Computed values

crystal  space group  case  functional  minimum phonon frequency over q-points commensurate with a small supercell at a shear strain of 7% (excluding acoustic modes at Γ, imaginary given as negative) [THz]
cubic Ru (ruthenium)  Fm3̄m, No. 225  (111)[112̄] shear at a constant hydrostatic pressure of 8 GPa, other stress components relaxed, stress and strain relative to the hydrostatic state  r2SCAN meta-GGA  2.51